formula; symmetry; method; result
orthorhombic tantalum niobium silicide (Ta2NbSi6); C222; optB86b-vdW; calculated bandgap 0.00 eV
trigonal Hg3S2Te; P3m1; Stillinger-Weber (force field); volume 27.6 Å3/atom